CaScTeSe in R3m by DFT (PBEsol) -> density of states within about 0.2 eV of the Fermi energy 0.502 states/eV per atom, average Fermi velocity 4.381 10⁵ m/s, shear modulus (VRH average) 37.70 GPa, Hill-averaged Young's modulus 93.71 GPa, C11 107.6 GPa, C12 29.28 GPa
MgAg2Al2 in C2/m, under 1.5 GPa by DFT (PBEsol) -> density of states within about 0.2 eV of the Fermi energy 0.258 states/eV per atom
MgIrPtZn in F-43m by PBEsol+SOC -> density of states within about 0.2 eV of the Fermi energy 0.310 states/eV per atom
CrFeCoPb in F-43m, in the unit cell of CrFeCoGe by DFT (LDA) -> density of states within about 0.2 eV of the Fermi energy 0.778 states/eV per atom, average Fermi velocity 1.550 10⁵ m/s, spin polarisation near the Fermi level 87.43 %, largest local spin magnetic moment μ_spin 1.664 μB
BaLaRh2Ge2 in P4mm by BEEF-vdW -> density of states within about 0.2 eV of the Fermi energy 0.636 states/eV per atom
Ta3MoSnP3 in Amm2, in the unit cell of Ta3MoAsP3 by r²SCAN-L -> density of states within about 0.2 eV of the Fermi energy 0.381 states/eV per atom
Sc3As2 in R-3m by hybrid DFT (HSE06) -> density of states within about 0.2 eV of the Fermi energy 0.605 states/eV per atom
La3Zn2Al in P4/mmm by DFT (PBEsol) -> density of states within about 0.2 eV of the Fermi energy 0.996 states/eV per atom, shear modulus (VRH average) 26.12 GPa, Hill-averaged Young's modulus 67.15 GPa, C11 70.95 GPa, C12 40.06 GPa, C13 44.23 GPa